Computed values

crystal, system, functional, remark, result
"hydroxylated monoclinic HfO2(-111), with 2.3 terminal OH and 2.3 bridging OH per nm²", "reaction O-H* + RuO4 → O-RuO3(OH)*, 1.31 nm² cell", rev-vdW-DF2//r²SCAN+rVV10, r2SCAN+rVV10 missed its lab check on barriers; a lower path may exist; the adsorbed and transition states count from slightly different forms of the surface; the reference surface relaxed to a lower form; the surface rearranged as it relaxed, activation barrier (from the adsorbed state) 1.12 eV
bare TiN(100) surface, "reaction Mo(cht)(CO)3 → Mo(cht)(CO)2* + CO* (and then CO leaves to the gas; Mo(cht)(CO)3 = tricarbonyl(cycloheptatriene)molybdenum) at a full inhibitor layer of ethanol (bound by EtOH → C2H5O* + ½ H2; 6.7 per nm²), simulation cell cross-section 1.78 nm²", optB88-vdW//r²SCAN+rVV10, "not checked against measurements; a higher saddle may lie on the way; from a constrained structure, not a true saddle", "transition-state energy (relative to the separated reactants) 1.76 eV; shift of the transition-state energy by the inhibitor (inhibited less uninhibited surface, each at its best site) 2.60 eV"